DFT results

When the (213) surface of Nb6Mo3PtIn2 in P42/mmc is calculated with r²SCAN, the specific surface energy is 2.16 J m⁻².
We ran r²SCAN on HfNbMoGa₂ in Cmmm and found that its net magnetization is 0.00 μ_B/atom.
We ran r²SCANh on GeWO₅ in P1̄ and found that its mean atomic volume is 10.4 Å^3/atom.
We ran r²SCAN, with independent particles on Ni₃MnO₇ in P1̄ (gap: HSE06, wavelength: 365, period: 100, width: 30, height: 150) and found that its optical constant n of the film at a wavelength of 365 nm is 2.49 and its film k at 365 nm is 1.95.
When Ni₂MnS₃ in R3m is calculated with r²SCAN, the maximum magnetic moment on an individual atom is 4.16 μ_B, the Js is 0.00 T and the magnetic energy difference ΔE = E_other − EFM (lowest-energy other order) is -64 meV per magnetic atom.
When the (211) MgCrIrS₄ surface in Imma is calculated with r²SCAN (remark: may be polar), the specific surface energy is 1.00 J m⁻².
When the (001) Mn₂Al₃Ge surface in C2 is calculated with r²SCAN, the specific surface energy is 1.01 J m⁻².
We ran Boltzmann equation in PET-MAD, on a structure that the potential relaxed and DFT didn't on Cu₃AuO₂ in I4₁32 (temperature: 300) and found that its direction-averaged lattice thermal conductivity at 300 K from the phonon BTE with a machine-learning interatomic potential is 1.71 W/mK, its lattice contribution to the thermal conductivity at 300 K, maximum over all directions (Boltzmann transport, machine-learnt potential) is 1.71 W/mK, its min. principal κL (300 K, BTE, MLIP) is 1.71 W/mK, its ratio of maximum to minimum directional lattice thermal conductivity at 300 K from the Boltzmann transport equation with a machine learning interatomic potential is 1.00, its κL,avg (300 K, isotopically pure, BTE, MLIP) is 1.73 W/mK and its mean ratio of phonon linewidth to phonon frequency at 300 K from the Boltzmann equation with MLIP force constants is 4.41 %.
We ran r²SCAN on TlTaO₃ in P2₁/c (temperature: 300) and found that its κL along c at 300 K (r2SCAN-BTE) is 0.87 W/mK.
We ran r²SCAN+rVV10 on K₃Cu₃SeS₂ in Cmcm and found that its calculated Kane parameter Ep for the transition across the lowest direct bandgap is 2.91 eV.
When HfTa₂Nb₅ in P4/mmm is calculated with r²SCAN with the coupling to phonons, the electronic specific heat coefficient γ calculated with r2SCAN is 74.33 mJ/(mol K²).
When Cu₂ZnSnTe₂Se₂ in C2 is calculated with r²SCAN+rVV10, the D_calc is 5.92 g/cm³, the formation energy with respect to competing phases is 36 meV per atom and the E_coh per atom is 3.32 eV/atom.
We ran r²SCAN on PbHfTiSnO₆ in R3m and found that its bulk modulus B is 128 GPa.
When TlBaLaSc₂Se₂S₄ in Cc (temperature: 300) is calculated with Boltzmann equation in PET-MAD, on a structure that the potential relaxed and DFT didn't, the proportion of lattice thermal conductivity due to interband phonon tunnelling at 300 K (Boltzmann transport, machine-learned interatomic potential) is 35.50 %, the proportion of heat-carrying phonon scattering due to 4-phonon interactions at 300 K (Peierls-Boltzmann equation, machine-learning force field) is 9.5 %, the Λ50 at 300 K (phonon BTE, MLIP) is 11.2 nm, the a-axis lattice thermal conductivity at 300 K (BTE, machine-learned potential) is 0.74 W/mK, the κ_lat along the b axis at 300 K from the phonon Boltzmann equation with a machine-learned potential is 0.42 W/mK and the c-axis κ_lat at 300 K from Boltzmann transport with a machine-learned force field is 0.72 W/mK.
We ran r²SCAN on the (110) NiGe₄As₂ surface in Pnma (spin-unpolarized) and found that its work function φ is 4.68 eV.
When the (110) Te₃Se surface in C2/m is calculated with r²SCAN+rVV10, the work function φ is 4.89 eV.
We ran r²SCAN on Nd14Cu2P6S7 in Pmmm and found that its photon-energy span of the hyperbolic band is 0.00 eV, its chroma C* is 8, its color coordinate L* is 57, its color coordinate a* is 8, its b* value is 0.0 and its minimum principal-axis plasma energy ħω_p,min is 1.47 eV.
When Ni₅Mn₃O₁₂ in R3̄ is calculated with r²SCAN+U, the net magnetization is 0.05 μ_B/atom.
We ran r²SCAN on Cs₄Te₃S₃ in P2₁ and found that its r2SCAN high-frequency relative permittivity is 5.18.
When Ca₂Ni₃O₈ in C2/m is calculated with r²SCAN+U+rVV10, the net magnetization is 0.00 μ_B/atom.
When Ba₂Ni₂Ir in R3̄m is calculated with r²SCAN+rVV10, the formation enthalpy is -0.14 eV/atom.
We ran phonons at Γ and the response to a field (r²SCAN+rVV10) on SnAs₂ in Pbam (temperature: 900, bands: hse06, carriers: holes, doping: 19) and found that its εs (AMSET input) is 15.9 and its effective polar optical phonon energy is 20 meV.
When ScGa₃O₆ in R3 (carriers: electrons) is calculated with PBEsol, with the gap widened to HSE06's, the high-frequency dielectric constant with the band gap corrected to the HSE06 value is 4.0 and the static permittivity εs (HSE06-corrected band gap) is 16.7.
When InGa2N3 in P61 is calculated with r²SCAN, the mean atomic volume is 12.7 Å^3/atom.
We ran r²SCAN+U on FeScAl(PO₄)₃ in R3c and found that its maximum magnetic moment on an individual atom is 3.95 μ_B, its Js is 0.00 T and its magnetic energy difference ΔE = E_other − EFM (lowest-energy other order) is -18.5 meV per magnetic atom.
When ScSbO4 in Cmmm is calculated with first-order quasi-harmonic phonons in HSE06 (with r²SCAN's k-mesh correction), the HSE06 volume at 300 K including vibrational effects is 11.90 Å^3/atom, the fraction of the positive expansion contribution compensated by NTE modes (mode Grüneisen parameter γi < 0) at 300 K, calculated with HSE06 is 11 %, the αa(300 K) from HSE06 is 7.1 ×10⁻⁶ K⁻¹, the thermal expansion coefficient along the b axis at 300 K (HSE06) is 0.6 ×10⁻⁶ K⁻¹, the thermal expansion coefficient along the c axis at 300 K (HSE06) is 4.9 ×10⁻⁶ K⁻¹ and the lowest principal CTE at 300 K (HSE06) is 0.6 ×10⁻⁶ K⁻¹.
We ran the bands' velocities (r²SCAN, with PBEsol's spin-orbit correction) on Sc₃Sb₂Te in Immm and found that its intraband plasma energy at the r2SCAN level is 3.67 eV.
We ran DD-RSH-CAM with spin-orbit coupling on Li6WNiAs4 in I222 and found that its calculated energy band gap is 1.00 eV.
When SbTe₃ in Im3̄m is calculated with r²SCAN+rVV10, the majority-minus-minority spin polarisation of the current is 0.00 %, the rms Fermi velocity is 13.73 10⁵ m/s, the smallest unscreened plasma frequency for any polarisation direction is 9.39 eV, the resistivity–MFP product is 8.0 10⁻¹⁶ Ω m², the best-axis ρλ product is 8.0 10⁻¹⁶ Ω m² and the ρλ along the worst axis is 8.0 10⁻¹⁶ Ω m².
When Bi₃W₄P₃S₈ in P3 is calculated with HSE06, the calculated energy band gap is 1.08 eV.
We ran r²SCAN on K₂U₃O₉ in P3̄m1 and found that its G-modulus is 71 GPa and its Young's modulus is 184 GPa.
When hexagonal antiperovskite Ba₃BiN is calculated with strained cells' stresses (r²SCAN+rVV10), the longitudinal modulus M passed to AMSET is 51 GPa.